DFT results

* LaPtGe3 in I4mm, no. 107, under uniaxial strain of +3% in the [001] direction, other dimensions fixed: DFT-PBEsol lowest optical phonon at the zone centre (negative if imaginary) 73.19 cm⁻¹
* Sc4As3Te in Cmmm, no. 65: DFT-HSE06 elastic Debye temperature 400.2 K
* Heusler FeCo2Ga: HISS (remark: doubtful; without LO-TO splitting) top optical phonon 269 cm-1
* Sc2Ti2O7 in C2/m, no. 12: DFT-PBEsol static permittivity 16
* BaCaZnCd in F-43m, no. 216: r²SCAN+rVV10 density of states within about 0.2 eV of the Fermi level 0.778 states/eV per atom, mean Fermi velocity 4.342 10⁵ m/s
* Ca2Cu2PAs in P-6m2, no. 187: MACE-MPA-0 (machine-learned potential) volume 19 Å³/atom
* CrPdFe2Ni2 in Imm2, no. 44: HSEsol (remark: not the ground state) calculated band gap 0.0 eV
* CaRhSn in P4/nmm, no. 129: DFT (LDA) density of states within about 0.2 eV of the Fermi level 0.705 states/eV per atom